First-principles data

MnNiO2F2 (space group Cmmm) was studied in r²SCAN+U, where its bulk modulus B equals 179 GPa.

Mg3Ga2Si2 (space group Immm) was studied in DFT-r2SCAN, where its bulk modulus B equals 64 GPa.

La2IrCu3 (space group R-3m) was studied in DFT-r2SCAN, where its bulk modulus B equals 104 GPa.

YInS3 (space group Pnma) was studied in DFT-r2SCAN, where its bulk modulus B equals 78 GPa.

HfVBr6 (hafnium vanadium bromide) (space group R3) was studied in r²SCAN+U, where its bulk modulus B equals 10 GPa.

Within DFT-r2SCAN, hexagonal lithium iodate is found to have a bulk modulus B of 36 GPa. Measurements on it find a bulk modulus of 33.5 GPa.

PtP3 (platinum phosphide) (space group Im-3) was studied in DFT-r2SCAN, where its bulk modulus B equals 141 GPa.

Within DFT-r2SCAN, CsDyZnTe3 (cesium dysprosium zinc telluride) (space group Cmcm) is found to have a bulk modulus B of 21 GPa.

Within DFT-r2SCAN, Pd3Al2 (space group I4/mmm) is found to have a bulk modulus B of 169 GPa.

Within DFT-r2SCAN, intermetallic Ta2Cr3Al (space group R-3m) is found to have a bulk modulus B of 229 GPa.

Within r²SCAN+rVV10, Sn2Cd2Sb3P (space group C2) is found to have a bulk modulus B of 49 GPa.

Within DFT-r2SCAN, CsMgScS3 (cesium magnesium scandium sulfide) (space group Cmcm) is found to have a bulk modulus B of 32 GPa.